PET-OMat-S (machine-learned potential) predicts that neutral gallium on the aluminum site (GaAl) (site 3 of 7) in Al7GaAs4Sb4 (R3m) (48-atom cell, from the pure elements) has a defect formation energy of 0.1 eV.

DFT (r2SCAN) predicts that AlIrTa (P-62m) has a lattice constant a of 7.432 Å and a lattice constant c of 2.921 Å.

DFT-LDA gives a 2D form of ScSe2 (P-1) (3 layers) a calculated smallest direct gap of 1.535 eV.

DFT (r2SCAN) predicts that a (110)-oriented surface of InCsBr3 (Fm-3m) (12.1 Å film) has an ionization energy of 5.4 eV.

DFT (r2SCAN) predicts that a (100)-oriented surface of Sc5AsSe5 (C2/m) (11.4 Å film) has a mean distance to the nearest neighbour of 2.639 Å, a distance between the film's outermost nuclei of 9.982 Å and a shortest distance between two atoms of 2.544 Å.

DFT (PBEsol) gives Pt2Ni5 (C2/m) a longitudinal speed of sound in a polycrystal of 5.223 km/s, a transverse speed of sound in a polycrystal of 2.678 km/s and an elastic Debye temperature of 391.7 K.

HSE12s predicts that substitutional chlorine on the iodine site (ClI) (site 2 of 4) in CdI3 (C2) (1 in 36) has a calculated widest gap near the Fermi level of 2.417 eV and a calculated gap between filled and empty levels of 2.417 eV.

DFT (r2SCAN) predicts that a (110)-oriented surface of In2Ir3V (P4/mmm) (4.1 Å film) has a mean distance to the nearest neighbour of 2.574 Å, a distance between the film's outermost nuclei of 2.511 Å and a shortest distance between two atoms of 2.435 Å.

r2SCAN+rVV10 gives Sn4Fe4Ru3OsZr4 (P-43m) a volume of 16 Å³/atom.

DFT (PBEsol) predicts that a (11-20)-oriented surface of MoTi2HfN4 (P-3m1) (4.4 Å film) has a density of states within about 0.2 eV of the Fermi level of 0.772 states/eV per atom.

HISS+SOC gives a (110)-oriented surface of AgLa2P2O (C2/m) (4.0 Å film) (remark: doubtful: it includes the strain energy of another functional's geometry) a surface energy of 0.8 J/m2.

hybrid DFT (HSE06) gives a (101)-oriented surface of In4AgRh5 (P4/mmm) (12.5 Å film) a density of states within about 0.2 eV of the Fermi level of 0.282 states/eV per atom.

DFT (r2SCAN) predicts that substitutional bromine on the sulfur site (BrS) (next to 2 Ac and 1 Y) in YAcCs2S4 (P2/m) (1 in 16) has a substitution energy of 1.0 eV.

r2SCAN+D3(BJ) predicts that the (11-20) surface of Mg2YPd4Al (R-3m) (9.0 Å film) has a density of states within about 0.2 eV of the Fermi level of 0.450 states/eV per atom.

DFT (r2SCAN) gives a (11-20)-oriented surface of Cu2Ag3Co (P3m1) (5.4 Å film) a surface energy of 1.2 J/m2.

DFT (PBEsol) gives substitutional zinc on the aluminum site (ZnAl) (site 3 of 3) in Al3Cu4 (R3m) (8.33% Zn) a density of states within about 0.4 eV of the Fermi level of 0.297 states/eV per atom.